Simulation summary

## L12 NbRu3, uniaxially strained by +1.2% along [110]
r²SCAN results
density ρ: 11.25 g/cm³
average nearest-neighbor distance: 2.738 Å
shortest Nb–X distance (X in the first shell): 2.738 Å
longest Nb bond length in the first coordination shell: 2.773 Å
average transverse strain: -0.365 %

## Co4NiPd (space group Cm)
MACE-MPA-0 (machine-learned potential) results
bulk modulus B: 192 GPa

## AlTa4W5 (space group P4/mmm)
GGA-PBEsol results
mean atomic volume: 16.3 Å³ per atom

## F5Pb2Rb (space group I4/mmm)
DD-r2SCANH results
theoretical lowest direct bandgap: 6.463 eV

## ordered Ge0.5Si3.5C (space group R3m)
SevenNet-0 (machine-learned potential) results
lowest zone-center optical phonon frequency (negative if imaginary): 74.47 cm⁻¹

## AlB2-type B2Cr
r²SCAN results
speed of sound (longitudinal, polycrystalline): 9.933 km/s
polycrystalline shear wave velocity: 6.160 km/s
Debye temperature (elastic): 1016 K
experiment: Debye temperature = 545 K (calorimetric, low-temperature specific heat)

## AlFe6Si (space group P4/mmm)
r²SCAN results
bulk modulus B: 163 GPa

## CFe2NiZn (space group P4/mmm)
AM05 results
net magnetic moment μ: 0.55 μ_B/atom